| formula | space group | case | method | total energy per atom referenced to zero strain [meV/atom] | uniaxial stress σ (positive in tension) [GPa] |
|---|---|---|---|---|---|
| InAuI2 | No. 12 | uniaxially strained by -1% along [100] | MACE-MPA-0 (machine-learned potential) | 0.041 | -0.035 |
| Mg3Zn2S3Se2 | No. 160 | uniaxially strained by -0.75% along [1-100] | GGA-PBEsol | 0.244 | -0.461 |